Computed values

DFT-HSE06 predicts that a near-interface Ge vacancy in a pseudomorphic Si0.5Ge0.5/Si(001) heterostructure (Si0.5Ge0.5 side of interface 1, d = 7.8 Å, NN = 2 Ge + 2 Si) (remark: one site in one model; a nearby site is lower; a lower state of another sort isn't counted; this method missed its lab check) has a transition level above valence band of Si0.5Ge0.5 (0/-1) of 0.34 eV, a transition level below conduction band of Si0.5Ge0.5 (0/-1) of 0.39 eV, a transition level above valence band of Si (0/-1) of 0.85 eV, a transition level below conduction band of Si (0/-1) of 0.27 eV, a transition level above valence band of Si0.5Ge0.5 (-1/-2) of 0.47 eV and a transition level below conduction band of Si0.5Ge0.5 (-1/-2) of 0.27 eV.
DFT-r2SCAN gives interstitial H near the interface of SiO2 on Si0.5Ge0.5(001) strained to Si (amorphous SiO2 layer, 1.8 Å away from interface 1, bonded to 1 silicon atom(s) when the charge is +1 and 1 when it is -1) (remark: one site in one model; the same calculation in HSE06 missed its lab check) a transition level above valence band of Si0.5Ge0.5 (0/-1) of 0.12 eV.